{"formula": "ordered Cd₀.₅Zn₀.₅Te", "sg": "P3m1", "case": "(112̄0) slab, 9.0 Å thin film", "xc": "HSEsol", "electron affinity (EA) [eV]": 3.54}
{"formula": "cadmium(II) oxide", "sg": "Fm3̄m", "case": "(0 0 1) slab, 14.1 Å thin film", "xc": "r2SCAN+rVV10", "electron affinity (EA) [eV]": 4.78}
{"formula": "bismuth disulfide", "sg": "C2/m", "case": "(0 0 1) slab, 22.0 Å thin film", "xc": "r2SCAN", "electron affinity (EA) [eV]": 3.73}
{"formula": "ordered Hf₀.₅Zr₀.₅O₂", "sg": "C2/m", "case": "free-standing 2D crystal, 1 ML", "xc": "rev-vdW-DF2", "electron affinity (EA) [eV]": 3.66}
{"formula": "LiGaGe", "sg": "P6₃mc", "case": "(112̄0) slab, 4.2 Å thin film", "xc": "LDA", "electron affinity (EA) [eV]": 3.46}
{"formula": "NaSnP", "sg": "P6₃mc", "case": "(112̄0) slab, 5.9 Å thin film", "xc": "TPSS", "electron affinity (EA) [eV]": 3.11}
{"formula": "Ga₂Al₂As₃Sb", "sg": "R3m", "case": "(112̄0) slab, 8.2 Å thin film", "xc": "PBEsol", "electron affinity (EA) [eV]": 4.19}
{"formula": "zinc-blende InP", "sg": "F-43m", "case": "(110) surface, 6.2 Å film", "experimental value": "electron affinity = 4.38 eV (single crystal, (110) face, photoelectric threshold minus gap)", "xc": "PBE+D3(BJ)", "electron affinity (EA) [eV]": 4.34}